First-principles data

diffusion of O along the (11-22)[1-100] symmetric tilt GB in hcp Ru
functional: PBEsol
remark: the same calculation in r2SCAN missed its lab check
segregation energy, E_seg, with respect to the most stable bulk site in Ru (negative for attraction): -0.70 eV